Simulation summary

Ti2Cr2C3 (R-3m), (10-11) surface, 7.6 Å film by r2SCAN meta-GGA (remark: doubtful) -> work function φ 4.47 eV
RhCo(100) surface (I41/amd, tetragonal), t_film = 3.6 Å by r2SCAN meta-GGA -> magnetic moment 1.64 Bohr magnetons per atom
LaCuAuGe2(100) surface (I-4m2, tetragonal), t_film = 8.5 Å by SevenNet-0 (machine-learned potential) -> surface energy 0.77 J/m²
Nb3B2 (P4/mbm) by r2SCAN meta-GGA -> DOS near EF (about ±0.4 eV) 0.288 states/eV per atom
MgBi2F12 (P-1) by HSE06+D3 -> volume 14.5 Å³ per atom
Mn4ZnGaC2 (P-6m2, hexagonal) by r2SCAN meta-GGA (remark: doubtful) -> G_VRH 98.97 GPa, Hill-averaged Young's modulus 240.8 GPa, elastic stiffness constant C11 270.0 GPa, elastic stiffness constant C12 62.50 GPa, elastic stiffness constant C13 84.54 GPa, elastic stiffness constant C33 273.2 GPa
Zr8N3O2(110) surface (C2/m, monoclinic), t_film = 16.5 Å by HSE06 hybrid DFT -> work function φ 2.97 eV
Pd3Bi2S2 (I213), W substituting for Bi, 1 in 8 by BEEF-vdW (remark: doubtful: it includes the strain energy of another functional's geometry) -> energy of substitution 3.75 eV
Hg3Zn5Te8 (Cm), neutral Hg vacancy (site 2 of 2), 32-atom cell, from the pure elements by HSE06 hybrid DFT (remark: doubtful: it includes the strain energy of another functional's geometry) -> E_form 2.27 eV
WMn4Al (F-43m, cubic), molybdenum on the manganese site (Mo_Mn), 1-in-16 replacement by DFT (PBEsol) -> cell length a 6.624 angstrom, ⟨dNN⟩ (dopant site, 6-fold coordination) 2.394 angstrom, relative change in mean atomic volume 2.417 %
Ca2IrNiO6 (C2/m, monoclinic), palladium on the iridium site (Pd_Ir), 1-in-4 replacement by DFT (PBEsol) (remark: doubtful) -> energy of substitution 1.09 eV
AgCu7 (Cmmm, orthorhombic), neutral silver on the copper site (Ag_Cu) (site 2 of 3), 32-atom simulation cell, Cu-rich chemical potentials by PET-OMat-S (machine-learned potential) -> E_form -0.02 eV
Sc7Ga5Ge6O30 (P1, triclinic) by AM05 -> electron effective mass m* 0.42 m_e
CaInN (P4/nmm, tetragonal), neutral nitrogen vacancy (V_N), 24-atom supercell, elemental reference states by mBEEF (remark: doubtful: it includes the strain energy of another functional's geometry) -> E_form 0.50 eV
Rb2PdH4(100) surface (P42/mnm, tetragonal), t_film = 8.7 Å by r2SCAN meta-GGA -> ionization potential (IP) 4.51 eV
Zr3ON (R3c, rhombohedral) by WC (remark: doubtful: it includes the strain energy of another functional's geometry) -> ΔEf -1.93 eV/atom
PdSnF6 (P-31c, trigonal), bismuth on the palladium site (Bi_Pd), 1-in-6 replacement by DFT (PBEsol) -> energy of substitution -4.83 eV
FePt2Ni (P4/mmm, tetragonal) by r2SCAN meta-GGA -> cell length a 3.859 angstrom, cell parameter along the c axis 3.635 angstrom; vs measured: a = 3.871, c = 3.635 Å (ferronickelplatinum)
Cs2N3Br(100) surface (P4/mbm, tetragonal), t_film = 12.5 Å by HSEsol -> conduction band minimum below the vacuum level 0.93 eV
La5CoSn (P4/mmm, tetragonal) by WC -> DOS near EF (about ±0.4 eV) 1.185 states/eV per atom
Sc4SiPS2, thin film exposing the (100) face, approximately 10 Å thick, with Al on the outermost Sc sites by HSE06 hybrid DFT -> work function φ 4.54 eV
ZrPt2S2Se4 (Cm, monoclinic), antimony on the sulfur site (Sb_S) (next to 1 Pt and 2 Zr), 8.33% Sb doping by DFT-LDA (remark: doubtful) -> total magnetic moment per cell 0.004 μ_B, maximum local spin moment 0.002 μ_B
Ta5Pd(110) surface (P4/mmm, tetragonal), t_film = 7.0 Å by HSE06 hybrid DFT -> DOS near EF (about ±0.2 eV) 0.871 states/eV per atom
LaRhSb2, thin film exposing the (100) face, ca. 13 Å thick, in the ordered crystal's own setting by r2SCAN meta-GGA -> theoretical electronic band gap 0.00 eV
NdNi2Sb2(100) surface (P4/nmm, tetragonal), t_film = 4.4 Å by DFT (PBEsol) -> spin polarization near EF 55.35 %
Ti4Hf2Ir4Co2AlGa3 (Fmm2) by OFR2 (remark: doubtful: it includes the strain energy of another functional's geometry) -> ΔEf -0.63 eV/atom
CoPtCu4(10-10) surface (P-3m1, trigonal), t_film = 4.5 Å by EAM (force field) -> surface energy 2.01 J/m²
YFe6Ga6 (Immm, orthorhombic), neutral gallium vacancy (V_Ga) (site 3 of 3), 26 atoms per supercell by HSE06 hybrid DFT -> DOS near EF (about ±0.4 eV) 0.372 states/eV per atom, spin polarization near EF -11.72 %, total magnetic moment per cell 31.08 μ_B, maximum local spin moment 2.922 μ_B
La4Zn4SiGe3 (Imm2) by DFT-LDA -> DOS near EF (about ±0.4 eV) 0.579 states/eV per atom
TiTaMoIr, thin film exposing the (110) face, approximately 9 Å thick, with Rh on the outermost Ir sites by HISS+SOC -> theoretical electronic band gap 0.00 eV
Sr2GaAl7 (P-4m2, tetragonal), neutral aluminum on the gallium site (Al_Ga), 40 atoms per supercell by HSE06 hybrid DFT -> DOS near EF (about ±0.4 eV) 0.215 states/eV per atom
Zr4SiC2 (Cmcm, orthorhombic) by r²SCAN+SOC (remark: doubtful: it includes the strain energy of another functional's geometry) -> ΔEf -0.93 eV/atom